| Crystal | Case | Method | Remark | Result |
|---|---|---|---|---|
| low-density a-InGaZnO$_4$ (ρ = 5.53 g/cm³) | O atom (bonded to 1 In and 2 Zn; 3.01 Å from the defect) at two interstitial H from a split H2 (charge 0; as one H on metal and a hydroxyl; the metals nearest to either H are Zn at 1.6 Å, Ga at 2.4 Å, Zn at 2.5 Å, Ga at 2.6 Å and Zn at 2.7 Å) | LAK on r²SCAN geometries | such values missed their lab check; a learned potential made the glass | quadrupole coupling C_Q of ¹⁷O 4.57 MHz |
| amorphous In-Ga oxide (In:Ga = 1:2) | O atom (bonded to 4 Ga; 3.60 Å from the defect) at interstitial H (charge +1; as a hydroxyl; nearest metals Ga at 2.3 Å, Ga at 2.7 Å, In at 2.7 Å, Ga at 2.8 Å and Ga at 2.9 Å) | LAK on r²SCAN geometries | such values missed their lab check; a learned potential made the glass; includes a lasting rearrangement of the glass | quadrupole coupling C_Q of ¹⁷O -3.52 MHz |
| non-crystalline In–Ga–Zn oxide with [In]:[Ga]:[Zn] = 2:1:3 | O atom (bonded to 2 In and 2 Zn; 3.08 Å from the defect) at an O vacancy holding two H (charge +2; as one H on metal and a hydroxyl; the missing O was bonded to 3 In and 1 Zn; nearest metals In at 2.0 Å, Zn at 2.3 Å, In at 2.4 Å, In at 2.8 Å and Zn at 2.8 Å) | LAK on r²SCAN geometries | such values missed their lab check; a learned potential made the glass | quadrupole coupling C_Q of ¹⁷O -2.16 MHz |
| amorphous In-Zn-O with In:Zn = 1:2 | O atom (bonded to 4 Zn; 3.35 Å from the defect) at an O vacancy (charge 0; the missing O was bonded to 1 In and 2 Zn; nearest metals Zn at 1.6 Å, Zn at 1.6 Å, In at 1.9 Å, Zn at 3.3 Å and Zn at 3.4 Å) | LAK on r²SCAN geometries | such values missed their lab check; a learned potential made the glass | quadrupole coupling C_Q of ¹⁷O 4.01 MHz |
| amorphous In-Zn-O with In:Zn = 2:1 | O atom (bonded to 3 In and 1 Zn; 2.88 Å from the defect) at interstitial H (charge +1; as a hydroxyl; nearest metals Zn at 2.4 Å, In at 2.5 Å, In at 2.6 Å, In at 2.7 Å and Zn at 2.8 Å) | HSE06 on r²SCAN geometries | such values missed their lab check; a learned potential made the glass | quadrupole coupling C_Q of ¹⁷O 2.54 MHz |
| non-crystalline In–Ga–Zn oxide with [In]:[Ga]:[Zn] = 1:1:2 | O atom (bonded to 1 Ga and 2 Zn; to 2 Ga and 1 Zn without the defect; 3.57 Å from the defect) at an O vacancy with one H 2.1 Å away (charge -1; as H on metal; the missing O was bonded to 2 Ga and 1 Zn; the metals nearest to the vacant site are Ga at 1.4 Å, Ga at 1.4 Å, Zn at 2.1 Å, In at 3.1 Å and Zn at 3.1 Å) | LAK on r²SCAN geometries | such values missed their lab check; a learned potential made the glass; metals trap two of the electrons, and in HSE06 such forms are almost never as stable as charge +1; the sign means little, as η is near 1 | quadrupole coupling C_Q of ¹⁷O -4.19 MHz |
| amorphous Ga-Zn-O with Ga:Zn = 2:1 | O atom (bonded to 3 Ga; 2.28 Å from the defect) at an O vacancy (charge +2; the missing O was bonded to 2 Ga and 2 Zn; nearest metals Ga at 2.1 Å, Zn at 2.2 Å, Ga at 2.4 Å, Ga at 3.5 Å and Zn at 3.5 Å) | LAK on r²SCAN geometries | such values missed their lab check; a learned potential made the glass; includes a lasting rearrangement of the glass | quadrupole coupling C_Q of ¹⁷O 3.89 MHz |
| amorphous-phase Ga$_2$O$_3$ | O atom (bonded to 3 Ga; 2.07 Å from the defect) at an O vacancy (charge +2; the missing O was bonded to 3 Ga; nearest metals Ga at 1.7 Å, Ga at 2.0 Å, Ga at 2.8 Å, Ga at 3.3 Å and Ga at 3.3 Å) | HSE06 on r²SCAN geometries | such values missed their lab check; a learned potential made the glass; includes a lasting rearrangement of the glass | quadrupole coupling C_Q of ¹⁷O 6.57 MHz |
| amorphous Ga-Zn-O with Ga:Zn = 1:2 | O atom (bonded to 3 Ga; 3.03 Å from the defect) at an O vacancy (charge 0; the missing O was bonded to 2 Ga and 1 Zn; nearest metals Zn at 1.5 Å, Ga at 1.9 Å, Ga at 2.4 Å, Zn at 3.2 Å and Zn at 3.4 Å) | r2SCAN meta-GGA | such values missed their lab check; a learned potential made the glass | quadrupole coupling C_Q of ¹⁷O 5.10 MHz; field-gradient asymmetry η 0.35 |
| non-crystalline In–Ga–Zn oxide with [In]:[Ga]:[Zn] = 2:3:1 | O atom (bonded to 1 In and 2 Ga; 3.62 Å from the defect) at an O vacancy (charge 0; the missing O was bonded to 1 In and 2 Ga; nearest metals Ga at 1.6 Å, Ga at 1.6 Å, In at 2.3 Å, Ga at 3.5 Å and Ga at 3.8 Å) | HSE06 on r²SCAN geometries | such values missed their lab check; a learned potential made the glass | quadrupole coupling C_Q of ¹⁷O 5.04 MHz |
| amorphous In-Ga-O with In:Ga = 3:1 | O atom (bonded to 4 In; 3.21 Å from the defect) at interstitial H (charge -1; as H on metal; nearest metals In at 1.7 Å, In at 2.1 Å, In at 2.9 Å, Ga at 3.0 Å and In at 3.6 Å) | r2SCAN meta-GGA | such values missed their lab check; a learned potential made the glass; usually not the lowest form at this charge; includes a lasting rearrangement of the glass | quadrupole coupling C_Q of ¹⁷O -2.10 MHz; field-gradient asymmetry η 0.38 |
| amorphous Ga-Zn-O with Ga:Zn = 1:5 | O atom (bonded to 1 Ga and 3 Zn; 2.82 Å from the defect) at an O vacancy (charge 0; the missing O was bonded to 2 Ga and 1 Zn; nearest metals Ga at 1.5 Å, Ga at 1.5 Å, Zn at 2.1 Å, Zn at 3.0 Å and Zn at 3.4 Å) | LAK on r²SCAN geometries | such values missed their lab check; a learned potential made the glass | quadrupole coupling C_Q of ¹⁷O -3.01 MHz |